DFT results

| Compound | Case | Method | Remark | Result |
|---|---|---|---|---|
| polar o-phase (Pca21) Hf0.5Zr0.5O2 (011) film with 8 layers of metal ions and vacuum on both sides | polar axis c, Hf and Zr in alternate planes, with 5 H2O taken up on each face per 37 Å² cell | r2SCAN+rVV10 | not checked against measurements; includes the effect of the field from its faces' net charge | slab energy in excess of the bulk crystal and free H2O at 0 K, divided by the total area of both surfaces -0.634 J/m^2; relative energy ΔE taking the bulk m-phase (P21/c) and isolated H2O at 0 K as zero -146.6 meV per cation |
| polar o-phase (Pca21) ZrO2 (011) film with 8 layers of metal ions and vacuum on both sides | polar axis c, 1×2 cell, with 1 × (F⁻ added on the positive face and O replaced by F on the negative face) per 76 Å² cell | r2SCAN on r2SCAN+rVV10 geometries | not checked against measurements; includes the effect of the field from its faces' net charge; it may have no barrier to the lower form; only metastable | excess energy normalised to surface area, averaged over both sides, taking the crystal and free HF and H2O at 0 K as zero 1.239 J/m^2; E_rel w.r.t. bulk monoclinic P21/c, HF(g) and H2O(g) at 0 K 415.6 meV per cation |
| polar o-phase (Pca21) HfO2 (111) film with 5 layers of metal ions and vacuum on both sides | polar axis c, with 3 H2O taken up on each face per 45 Å² cell | one-shot HSE06 on r2SCAN+rVV10 orbitals and geometries | not checked against measurements; includes the effect of the field from its faces' net charge | slab energy in excess of the bulk crystal and free H2O at 0 K, divided by the total area of both surfaces 0.119 J/m^2; relative energy ΔE taking the bulk m-phase (P21/c) and isolated H2O at 0 K as zero 105.2 meV per cation |